Computed values

DFT-PBEsol run on Ag_3 cluster on the clean RuO2(110) surface, lowest in energy among the heaped or upright isomers (remark: the slab's magnetism may be an artefact) finished: shortest Ag-Ag distance within the cluster = 2.60 Å, shortest distance to a surface O atom = 2.10 Å, net Bader charge on the cluster = 0.67 e, net Hirshfeld spin moment on the cluster = 0.0 μB, adhesion energy against the free cluster frozen in this shape (positive if bound) = 3.67 eV